With PBEsol, we obtain for Hf substituting for Zr (next to 6 P) in Zr4P3S (R-3m) (1 in 16) (remark: doubtful: the cells may differ in a second way, such as a distortion that only some of them made, so their differences needn't come from the stated change) an electronic density of states near the Fermi level (within about 0.4 eV) of 0.440 states/eV per atom.
With r²SCAN, we obtain for trigonal La<sub>2</sub>Pt<sub>3</sub>NiIn<sub>2</sub> (P3m1) an electronic density of states near the Fermi level (within about 0.4 eV) of 0.505 states/eV per atom.
With r2SCAN+SOC, we obtain for Ru at the Ir position in orthorhombic CaIrPtSi<sub>2</sub> (Cmme) (1 of 6 replaced) an electronic density of states near the Fermi level (within about 0.4 eV) of 0.361 states/eV per atom.
Calculations on tetragonal V<sub>3</sub>W<sub>3</sub>N<sub>4</sub> (P4mm) with r2SCAN+SOC yield an electronic density of states near the Fermi level (within about 0.4 eV) of 0.469 states/eV per atom.
Calculations on Ti at the Zr position in tetragonal Zr<sub>2</sub>Pd<sub>9</sub>Cu (P4/mmm) (1 of 4 replaced) with PBEsol yield an electronic density of states near the Fermi level (within about 0.4 eV) of 0.662 states/eV per atom.
With PBEsol, we obtain for Au substituting for Hf (15-fold site) in Hf5Ge3 (P63/mcm) (1 in 20) an electronic density of states near the Fermi level (within about 0.4 eV) of 0.500 states/eV per atom.
With r²SCAN, we obtain for a neutral vacancy on the Ag sublattice (site 3 of 3) in triclinic YAg<sub>9</sub>Bi<sub>2</sub> (P-1) (calculated in a cell of 36 atoms) an electronic density of states near the Fermi level (within about 0.4 eV) of 0.397 states/eV per atom.
Calculations on HfMoO₉W (P4mm) with PBEsol (remark: doubtful: two programs disagree under PBEsol) yield an electronic density of states near the Fermi level (within about 0.4 eV) of 0.515 states/eV per atom.
Calculations on Au at the Pt position in rhombohedral Ca<sub>2</sub>PtSi (R3m) (1 of 7 replaced) with LDA yield an electronic density of states near the Fermi level (within about 0.4 eV) of 0.644 states/eV per atom.
With r2SCAN+SOC, we obtain for hexagonal TaAl (P6<sub>3</sub>/mmc) an electronic density of states near the Fermi level (within about 0.4 eV) of 0.440 states/eV per atom.
With r²SCAN, we obtain for monoclinic Zr<sub>7</sub>CN<sub>6</sub> (C2/m) an electronic density of states near the Fermi level (within about 0.4 eV) of 0.307 states/eV per atom.
With SCAN+rVV10, we obtain for Cd substituting for Au (site 4 of 5) in Mg3Au12In (P4/mmm) (1 in 24) an electronic density of states near the Fermi level (within about 0.4 eV) of 0.318 states/eV per atom.
With rev-vdW-DF2, we obtain for neutral O in an interstitial position in hexagonal SrLaPt<sub>2</sub>P<sub>2</sub> (P6<sub>3</sub>/mmc) (calculated in a cell of 36 atoms) an electronic density of states near the Fermi level (within about 0.4 eV) of 0.329 states/eV per atom.
Calculations on Na at the Ta position in D022 TaAl<sub>3</sub> (1 of 9 replaced) with r²SCAN yield an electronic density of states near the Fermi level (within about 0.4 eV) of 0.194 states/eV per atom.
Calculations on a neutral Al vacancy (site 4 of 5) in MoRuCoAl9 (P1) (36-atom cell) with PBEsol yield an electronic density of states near the Fermi level (within about 0.4 eV) of 0.443 states/eV per atom, a spin polarisation of the electronic states near the Fermi level of -20.33 %, a total spin moment per cell of 3.974 μB and a maximum local spin moment of 1.009 μB.
Calculations on the P_B defect in La₃Pt₉ZnB₂ (P-3m1, no. 164) (substitution level 1/4) with HSE12s yield an electronic density of states near the Fermi level (within about 0.4 eV) of 0.222 states/eV per atom.
Calculations on orthorhombic HfSb<sub>3</sub> (Cmcm) with OFR2 yield an electronic density of states near the Fermi level (within about 0.4 eV) of 0.393 states/eV per atom.
Calculations on rhombohedral BaSrPdAl (R3m) with optB88-vdW yield an electronic density of states near the Fermi level (within about 0.4 eV) of 0.902 states/eV per atom.
Calculations on Ta substituting for Hf (13-fold site) in Hf3Te2 (I4/mmm) (1 in 15) with optB88-vdW yield an electronic density of states near the Fermi level (within about 0.4 eV) of 0.583 states/eV per atom.
Calculations on tetragonal TiTa<sub>5</sub>Pt<sub>2</sub> (P-4m2) with LDA yield an electronic density of states near the Fermi level (within about 0.4 eV) of 0.797 states/eV per atom.
With r2SCAN+rVV10, we obtain for neutral vanadium on the Pd site in tetragonal V<sub>2</sub>Pd (P4/nmm) (calculated in a cell of 24 atoms) (remark: doubtful) an electronic density of states near the Fermi level (within about 0.4 eV) of 0.878 states/eV per atom, a spin polarisation of the electronic states near the Fermi level of -0.85 %, a total spin moment per cell of 2.262 μB and a maximum local spin moment of 1.685 μB.
Calculations on Ca substituting for La in La2Rh3AuSb4 (C222) (1 in 6) with HSE06 yield an electronic density of states near the Fermi level (within about 0.4 eV) of 0.351 states/eV per atom.
With r²SCAN, we obtain for Al at the Zn position in tetragonal CoPtZn<sub>2</sub> (P4/mmm) (1 of 16 replaced) an electronic density of states near the Fermi level (within about 0.4 eV) of 0.291 states/eV per atom, a spin polarisation of the electronic states near the Fermi level of -9.90 %, a total spin moment per cell of 11.71 μB and a maximum local spin moment of 1.679 μB.
Calculations on Sb at the Cu position in orthorhombic Sr<sub>2</sub>CuO<sub>3</sub> (Immm) (1 of 5 replaced) with r²SCAN (remark: doubtful: the average over energy may be far from the value at the Fermi level itself, and can even change the other way) yield an electronic density of states near the Fermi level (within about 0.4 eV) of 0.142 states/eV per atom.
Calculations on a neutral Pd-on-Bi antisite in Ca2Pd3Bi (R-3m) (24-atom cell) with rev-vdW-DF2 yield an electronic density of states near the Fermi level (within about 0.4 eV) of 0.438 states/eV per atom.
With r²SCAN, we obtain for Pt2Pd13 (P-1) an electronic density of states near the Fermi level (within about 0.4 eV) of 1.673 states/eV per atom.
Calculations on Zn at the Co position in CsCl-type CoSi (Pm-3m) (Zn doping level: 12.5%) with HSE06 yield an electronic density of states near the Fermi level (within about 0.4 eV) of 0.222 states/eV per atom, a spin polarisation of the electronic states near the Fermi level of 53.52 %, a total spin moment per cell of 6.262 μB and a maximum local spin moment of 1.234 μB.
Calculations on tetragonal Rh<sub>3</sub>Al (P4/mbm) with r²SCAN yield an electronic density of states near the Fermi level (within about 0.4 eV) of 0.800 states/eV per atom.
Calculations on Ag at the Pt position in tetragonal Ti<sub>2</sub>RhPtCu<sub>2</sub>Al<sub>2</sub> (P-4m2) (1 of 4 replaced) with HSE06 yield an electronic density of states near the Fermi level (within about 0.4 eV) of 0.396 states/eV per atom.
With r2SCAN-L, we obtain for VWCr2 (P4/mmm) an electronic density of states near the Fermi level (within about 0.4 eV) of 0.641 states/eV per atom.
Calculations on Sc3Te4 (Cmmm) with r2SCAN+SOC yield an electronic density of states near the Fermi level (within about 0.4 eV) of 0.407 states/eV per atom.
With r2SCAN+SOC, we obtain for neutral Mg on the Rh site (site 4 of 4) in monoclinic Mg<sub>3</sub>LaRh<sub>8</sub> (Cm) (calculated in a cell of 36 atoms) an electronic density of states near the Fermi level (within about 0.4 eV) of 0.770 states/eV per atom.